Calculations on Ba₅Zn₃O in P4/nmm with r2SCAN+rVV10 yield a mean atomic volume of 32.3 Å3/atom.